{"formula": "IrRhNi2Al4", "case": "(11-20) film, about 8 Å thick ({110} on the underlying cubic axes), with Ga for the outermost Al", "xc": "DFT-HSE06", "work function [eV]": 4.93}
{"formula": "TiNi₄Cu", "sg": "#216", "case": "neutral vacancy on the Cu sublattice (VCu), 24-site supercell", "xc": "TM", "density of states within about 0.4 eV of the Fermi level [states/eV per atom]": 0.799}
{"formula": "ScAlN₂", "sg": "#129", "case": "(101) surface, 11.5 Å thick film", "xc": "optB88-vdW", "electron affinity [eV]": 3.20}
{"formula": "CaZn", "sg": "#166", "case": "(112̄0) surface, 6.5 Å thick film", "xc": "PET-OMat-S (machine-learned potential)", "surface energy [J/m²]": 0.56}
{"formula": "BaFe₂Se₄", "sg": "#87", "xc": "DFT-HSE06", "remark": "not the ground state; doubtful", "calculated band gap [eV]": 0.00}
{"formula": "Ga₄Se₃S", "sg": "#31", "case": "neutral vacancy on the Ga sublattice (VGa) (site 1 of 4), 32-site supercell", "xc": "r²SCANh", "remark": "doubtful", "net spin moment of the cell [μB]": 0.500, "largest spin moment on one atom [μB]": 0.055}
{"formula": "RbAgSe₃", "sg": "#15", "case": "substitutional Cl impurity at the Se site (ClSe) (4-fold site), 1-in-18 replacement", "xc": "DFT-r2SCAN", "mean distance from the doped site to its 2 nearest neighbours [Å]": 2.582, "change in volume per atom [%]": 1.327}
{"formula": "VSnSe₄", "case": "substitutional S impurity at the Se site (S_Se) (next to 2 Sn and 1 V) in a sheet, dopant: S, 4.17%", "xc": "DFT-r2SCAN", "mean distance from the doped site to its 3 nearest neighbours [Å]": 2.519}
{"formula": "HfZr₄Zn", "sg": "#123", "case": "(110) surface, 6.6 Å thick film", "xc": "DFT-HSE06", "density of states within about 0.2 eV of the Fermi level [states/eV per atom]": 1.091}
{"formula": "YPdZnGe2", "sg": "I-4m2", "case": "neutral Zn-on-Pd antisite, 25-atom cell, from the pure elements", "xc": "DFT-HSE06", "remark": "doubtful: it includes the strain energy of another functional's geometry", "formation energy [eV]": 1.89}
{"formula": "GaGeSb", "sg": "#164", "xc": "DFT-r2SCAN", "lattice constant a [Å]": 4.237, "lattice constant c [Å]": 10.42}
{"formula": "Ba₂CdAsBi", "sg": "#36", "case": "(110) surface, 4.6 Å thick film", "xc": "HISS", "ionization energy [eV]": 3.16}